At the r2SCAN+rVV10 level, the (001) surface of tetragonal ordered Sn0.75Ge0.25Te (space group P4/mmm, no. 123) (top layer GeTe, then SnTe and, on the other side, top layer SnTe, then SnTe and SnTe) shows a mean surface excess energy per unit area of 0.36 J m⁻² and a mean surface stress (fxx + fyy)/2 (tension positive) of -0.3 N/m.
According to r²SCAN, the (111) surface of orthorhombic Ta3W (space group Cmmm, no. 65) (top layer Ta, then Ta and Ta and, on the other side, top layer W, then Ta) has a mean surface excess energy per unit area of 3.03 J m⁻² and a mean surface stress (fxx + fyy)/2 (tension positive) of 3.2 N/m.
At the r²SCAN level, the (101) surface of tetragonal ordered Mg0.5Hg0.5SiAs2 (space group I-4, no. 82) (top layer half a layer of Hg, then As) shows a mean surface excess energy per unit area of 0.79 J m⁻² and a mean surface stress (fxx + fyy)/2 (tension positive) of 0.3 N/m.
According to r²SCAN, the (10-11) surface of phi-Mn3Al10 (top layer Al (out of 3 Al), then 2 Al and, on the other side, top layer 2 Al (out of 3 Al), then Mn2Al, 3 Al and 2 Al) has a mean surface excess energy per unit area of 1.53 J m⁻² and a mean surface stress (fxx + fyy)/2 (tension positive) of 1.1 N/m.
According to r²SCAN, the (11-1) surface of Be2Ge2AsP3 (space group C2) (ending in BeP over GeP and, on the other side, ending in P over BeGe) has a mean surface excess energy per unit area of 1.07 J m⁻², a depth of empty surface states below the conduction band minimum of 0.52 eV and a mean surface stress (fxx + fyy)/2 (tension positive) of 0.6 N/m.
According to r²SCAN, the (0001) surface of hexagonal ZrFe6Ge6 (space group P6/mmm, no. 191) (top layer 2 Ge, then Ge and, on the other side, top layer Ge, then 3 Fe) has a mean surface excess energy per unit area of 1.37 J m⁻² and a mean surface stress (fxx + fyy)/2 (tension positive) of 2.7 N/m.
At the r²SCAN level, the (20-1) surface of monoclinic VWP4 (space group Cm, no. 8) (top layer P, then P and V and, on the other side, top layer P, then P and W) shows a mean surface excess energy per unit area of 1.30 J m⁻² and a mean surface stress (fxx + fyy)/2 (tension positive) of 2.5 N/m.
At the r²SCAN level, the (110) surface of cubic SmPt4In (space group F-43m, no. 216) (top layer 2 Pt, then SmPt2In and, on the other side, top layer SmPt2In, then 2 Pt) shows a mean surface excess energy per unit area of 1.37 J m⁻² and a mean surface stress (fxx + fyy)/2 (tension positive) of 1.3 N/m.
According to r²SCAN, the (001) surface of tetragonal MnGaAl (space group P42/mmc, no. 131) (top layer Mn, then GaAl and, on the other side, top layer GaAl, then Mn) has a mean surface excess energy per unit area of 1.68 J m⁻² and a mean surface stress (fxx + fyy)/2 (tension positive) of 1.0 N/m.
According to r²SCAN, the (10-11) surface of hexagonal Ni3Cu (space group P-6m2, no. 187) (top layer half a layer of Ni, then Ni and Ni and, on the other side, top layer half a layer of Ni, then Cu) has a mean surface excess energy per unit area of 2.16 J m⁻² and a mean surface stress (fxx + fyy)/2 (tension positive) of 1.8 N/m.
At the r²SCAN level, the (101) surface of tetragonal TaNi3Pt4 (space group I4/mmm, no. 139) (top layer Pt, then Ta and, on the other side, top layer Ni, then Pt, Ni, Pt and Ni) shows a mean surface excess energy per unit area of 2.49 J m⁻² and a mean surface stress (fxx + fyy)/2 (tension positive) of 1.9 N/m.
At the r²SCAN level, the (001) surface of triclinic CuV6O15 (space group P-1, no. 2) (top layer Cu, then 2 O, half a layer of O and 2 O and, on the other side, top layer half a layer of O, then 2 V, O, O, O, O, O, O, O, O, 2 V, Cu, 2 O, 2 O, 2 O, 2 V and V2O2) shows a mean surface excess energy per unit area of 0.77 J m⁻² and a mean surface stress (fxx + fyy)/2 (tension positive) of -0.6 N/m.
According to r2SCAN+rVV10, the (010) surface of orthorhombic ordered Mg0.4Cd0.2Zn0.4Se (space group Imm2, no. 44) (top layer MgSe, then MgSe and, on the other side, top layer ZnSe, then CdSe) has a mean surface excess energy per unit area of 0.58 J m⁻² and a mean surface stress (fxx + fyy)/2 (tension positive) of 0.3 N/m.
At the r²SCAN level, the (001) surface of orthorhombic V2Rh3Ir3 (space group Amm2, no. 38) (top layer 2 Ir, then VIr and, on the other side, top layer 2 Rh, then VRh) shows a mean surface excess energy per unit area of 2.80 J m⁻² and a mean surface stress (fxx + fyy)/2 (tension positive) of 2.1 N/m.
According to r²SCAN, the (0001) surface of HfAl4C4 (space group P-3m1) (ending in Al over C, Al and C) has a mean surface excess energy per unit area of 1.19 J m⁻² and a mean surface stress (fxx + fyy)/2 (tension positive) of 2.6 N/m.
According to r²SCAN, the (0001) surface of CdAl4P4Se (space group R3m) (ending in half a plane of Cd over P and, on the other side, ending in half a plane of Cd over Se) has a mean surface excess energy per unit area of 1.02 J m⁻² and a mean surface stress (fxx + fyy)/2 (tension positive) of 0.9 N/m.
At the r²SCAN level, the (001) surface of tetragonal ThCr2Ge2 (space group I4/mmm, no. 139) (top layer Th, then Ge and, on the other side, top layer Ge, then 2 Cr) shows a mean surface excess energy per unit area of 1.88 J m⁻² and a mean surface stress (fxx + fyy)/2 (tension positive) of -0.1 N/m.
According to r²SCAN, the (001) surface of monoclinic Tb3Pd7P4 (space group C2/m, no. 12) (top layer Pd, then Pd and Tb and, on the other side, top layer Pd, then Tb) has a mean surface excess energy per unit area of 1.31 J m⁻² and a mean surface stress (fxx + fyy)/2 (tension positive) of 0.1 N/m.
At the r²SCAN level, the (001) surface of monoclinic Gd2Re3B6 (space group C2/c, no. 15) (top layer half a layer of Re, then Gd) shows a mean surface excess energy per unit area of 2.68 J m⁻² and a mean surface stress (fxx + fyy)/2 (tension positive) of 1.6 N/m.
At the r²SCAN level, the (210) surface of cubic antiperovskite Ca3BiN (top layer CaBi, then Ca2N and, on the other side, top layer Ca2N, then CaBi) shows a mean surface excess energy per unit area of 1.14 J m⁻² and a mean surface stress (fxx + fyy)/2 (tension positive) of 0.3 N/m.
According to r²SCAN, the (011) surface of MgRh3 (space group Imm2) (ending in Rh over Rh and Mg and, on the other side, ending in Rh over Mg) has a mean surface excess energy per unit area of 2.15 J m⁻² and a mean surface stress (fxx + fyy)/2 (tension positive) of 2.1 N/m.
According to r²SCAN, the (001) surface of tetragonal Sr2AgZn7 (space group P-4m2, no. 115) (top layer Zn, then 2 Zn and, on the other side, top layer Sr, then Zn and AgZn) has a mean surface excess energy per unit area of 1.00 J m⁻² and a mean surface stress (fxx + fyy)/2 (tension positive) of -0.3 N/m.
At the r²SCAN level, the (0001) surface of hexagonal Nb4GaC3 (space group P63/mmc, no. 194) (top layer Ga, then Nb and, on the other side, top layer Nb, then C) shows a mean surface excess energy per unit area of 2.34 J m⁻² and a mean surface stress (fxx + fyy)/2 (tension positive) of 2.0 N/m.
At the r²SCAN level, the (001) surface of orthorhombic Ba2Si5N8 (space group Pmn21, no. 31) (top layer Si, then Ba and, on the other side, top layer Si, then BaN2) shows a mean surface excess energy per unit area of 2.01 J m⁻² and a mean surface stress (fxx + fyy)/2 (tension positive) of 0.8 N/m.